Computed values

Formula & Space group & Theory & Remark & Formation energy [eV/atom] \\
\hline
ordered ZrS$_{0.25}$Te$_{1.75}$ & No. 156 & PET-MAD-S 1.6 (machine-learned potential) & doubtful: it includes the strain energy of another functional's geometry & -1.0 \\
Rh2Sb & Fm-3m & HSE06 hybrid DFT & - & -0.6 \\
ordered InP$_{0.4}$Sb$_{0.6}$ & No. 119 & MACE-MPA-0 (machine-learned potential) & - & -0.1 \\
ordered In$_{0.5}$Ga$_{0.125}$Al$_{0.375}$As & No. 119 & HSE06 hybrid DFT & doubtful: it includes the strain energy of another functional's geometry & -0.5 \\
ZrHf3CN3 & Amm2 & HSE06 hybrid DFT & doubtful: it includes the strain energy of another functional's geometry & -1.7 \\
BaRh$_{3}$Al$_{2}$ & No. 191 & SOGGA & - & -0.6 \\
AlRhPdZn & F-43m & r2SCAN meta-GGA & - & -0.8 \\
Mg2Au3Sb & P-3m1 & r2SCAN meta-GGA & - & -0.3 \\
BaCd$_{2}$Ge$_{2}$ & No. 139 & WC & - & -0.4 \\
ordered CsO$_{4}$I$_{0.5}$Br$_{0.5}$ & No. 119 & PBEsol+D3(BJ) & - & -0.7 \\
Sc5Ir & C2/m & r2SCAN meta-GGA & - & -0.4 \\
Y$_{2}$Ni$_{6}$B & No. 225 & vdW-DF2 & - & -0.4 \\
MoNi & No. 51 & r2SCAN meta-GGA & - & 0.0 \\
SrPb4Se2S3 & Immm & r2SCAN meta-GGA & - & -1.0 \\
YCo2B2 & I4/mmm & GAM & doubtful: it relaxed to a cell whose proportions differ from the given one's by over 8% & -0.2 \\
Ge$_{2}$Sn & No. 129 & DFT (PBEsol) & - & 0.2 \\